Computed values

a regular As-As bond with added N near the interface of Al2O3 on As-terminated In0.5Ga0.5As(001), 1.2 Å into the In0.5Ga0.5As from interface 1, the upper As-terminated (001) face of In0.5Ga0.5As against Al2O3
functional: HISS
remark: one site in one model; includes a wider rearrangement of the stack; the same calculation in HSE06 missed its lab check
transition level above valence band of In0.5Ga0.5As (+1/-1): 0.33 eV